Compound & Symmetry & Case & Theory & Remark & Result \\
\hline
O/Ru(0001) at θ = 1/4 ML, hcp hollow sites, (2×2) & - & band of the C-H stretch of CH bonded to two C and Ru (10 modes per cell) at the reacting site after the step RuCp2 → Ru(C5H5)* + C5H5*, simulation cell of 1.0 nm² & r2SCAN+rVV10 & the product may have lower forms & average length of the bonds undergoing the stretching vibration 1.082 Å; axial component of the bond's Cartesian interatomic force constant 33.4 eV/Å² \\
Nb$_{4}$N$_{3}$ & I4/mmm & $\mathrm{Mn_{i}}$ migration & optB86b-vdW on r2SCAN geometries & not checked against measurements; a lower path may be missing & migration energy for three-dimensional diffusion 2.54 eV; highest saddle-point energy along the Mn diffusion path relative to bulk Mn 6.32 eV \\
Se migration in bulk Rh & - & - & GGA-PBEsol & the same calculation in r2SCAN missed its lab check & relative energy of substitutional Se, referenced to the most stable Se state there 0.00 eV; ΔE(Se_Rh–V_Rh) vs. the lowest-energy Se configuration there 1.47 eV \\
wurtzite AlN & - & carbon replacing nitrogen, charge state +5, off-site C (interstitial–vacancy-like), free-carrier scattering neglected, defect concentration 1×10²⁰ cm⁻³ & HSE06 (partly with r2SCAN force constants) + T-matrix and Boltzmann transport & the same calculation in r2SCAN missed its lab check on dopants that give free carriers; the force constants are rough & avg. phonon-defect scattering rate (ΔM only, f = 2 THz) 0.00061 ns⁻¹; avg. phonon-defect scattering rate (ΔM only, f = 3 THz) 0.0030 ns⁻¹; avg. phonon-defect scattering rate (ΔM only, f = 4 THz) 0.0095 ns⁻¹; avg. phonon-defect scattering rate (ΔM only, f = 6 THz) 0.052 ns⁻¹; avg. phonon-defect scattering rate (ΔM only, f = 8 THz) 0.25 ns⁻¹; avg. phonon-defect scattering rate (ΔM only, f = 12 THz) 0.16 ns⁻¹ \\
clean β-Si$_{3}$N$_{4}$(0001) surface & - & etch step *NH2 + *NH → *N + NH3(g) (NH3 forming from NH2 and a neighbouring NH; once the site has reacted with 3 HBr), in-plane cell area of 1.50 nm² & r2SCAN+rVV10 & the initial surface may have a lower form; the surface is metastable, as it has a lower form & ZPVE correction to the barrier height -0.11 eV; zero-point correction to the reaction energy to the separated products -0.13 eV \\
CH$_{3}$CH$_{2}$I on I-precovered Mo(110) (5.3 I/nm²) & - & A = 1.12 nm² & r2SCAN+rVV10//rev-vdW-DF2 & the same calculation in rev-vdW-DF2 missed its lab check on clean surfaces & energy of adsorption (negative = exothermic) -0.90 eV; adsorption energy relative to that on the clean surface (positive = destabilized) 0.65 eV \\
A-type La$_{2}$O$_{3}$ & - & cobalt replacing lanthanum, charge +2, spin 3, about Cs symmetry, nucleus: La with 7 O at 2.32 to 2.77 Å, 3.38 Å from the atom with the most spin, mean of 2 alike & HSE06 hybrid DFT & hardly checked against measurements for such a metal; a lower, rearranged state exists; the isotropic part lacks core polarization & smallest-magnitude principal value of the HFC tensor A(¹³⁹La) 3.58 MHz; middle eigenvalue of the ¹³⁹La hyperfine interaction tensor (ordered by absolute value) 3.88 MHz; lanthanum-139 principal hyperfine constant A$_{zz}$ (largest in magnitude) 8.49 MHz \\
SiO$_{2}$ on fully relaxed (001) Si$_{0.75}$Ge$_{0.25}$ & - & Ge dangling bond (backed by two Si and one Ge) (charge 0; spin moment 1 μB; 1.4 Å into the Si0.75Ge0.25 from the interface; nearest its centre are Ge at 0.0 Å, Si at 2.4 Å and Si at 2.4 Å) in a stack & PBEsol on HSE06 geometries & atoms' shifts narrowly missed their lab check; one small model of the interface; the alloy is an ordered stand-in & change in Si 2p binding energy on introducing the defect (initial-state model, 2-atom average at 3.9 Å from the defect centre) 0.01 eV; change in Si 2p binding energy on introducing the defect (initial-state model, 2-atom average at 4.0 Å from the defect centre) 0.00 eV; initial-state Ge 2p XPS shift produced by the defect at a single atomic site 4.0 Å from its center 0.00 eV \\
hydroxylated α-cristobalite SiO$_{2}$(101) (single silanols, 4.9 OH/nm²) & - & band of the Si-O stretch of OH bonded to Si (mixed with the bend of OH bonded to Si; motion of the slab's own bonds; 5 modes per cell) at the reacting site before the step O-SiMe3* + MoO2Cl2 → O-MoO2Cl* + SiMe3Cl (earlier: SiMe3(NMe2) binds at O-H and loses NMe2 as HNMe2), simulation cell of 1.6 nm² & GGA-PBEsol & such values missed their lab check in r2SCAN+rVV10 & intensity-weighted harmonic frequency ΣI_iω_i/ΣI_i 903 1/cm \\
N$_{2}$H$_{4}$* + Cl* → NH$_{2}$NH* + HCl* over Ir(111) at an Cl precoverage of 7.8 per nm² & - & A = 1.03 nm² & harmonic transition-state theory on optB88-vdW//rev-vdW-DF2 & the same calculation in rev-vdW-DF2 missed its lab check on clean surfaces' barriers; the barrier may be too high, as the path starts above the reactants' lowest state; the layer rearranges into a higher form than its reference, and a lower one may exist; the search may have missed a lower arrangement of the layer & log10(k$_{rev}$/s⁻¹) at 300 °C, per site at unit coverages 9.8 \\
amorphous gallium zinc oxide with an atomic Ga:Zn ratio of 5:1 & - & O atom (bonded to 2 Ga and 1 Zn; 3.31 Å from the defect) at interstitial H (charge +1; as a hydroxyl; nearest metals Ga at 2.3 Å, Ga at 2.8 Å, Ga at 2.9 Å, Zn at 2.9 Å and Ga at 3.1 Å) & LAK on r2SCAN geometries & such values missed their lab check; a learned potential made the glass; the sign means little, as η is near 1 & ¹⁷O quadrupole coupling C_Q (eQV_zz/h) 5.66 MHz \\
Co & Fm$\bar{3}$m & Cu_Co + O_i defect complex, supercell of 108 sites, pair distance 3.05 Å, 3 shared host neighbours, O with 6 neighbouring Co & RPBE on rescaled r2SCAN geometries & not checked against measurements & binding energy of the complex (positive if association is favoured) 0.072 eV \\